First-principles data

When PbLa3BiO4(SO4)S2 in Cc is calculated with r2SCAN, the V/N is 18.3 Å3/atom.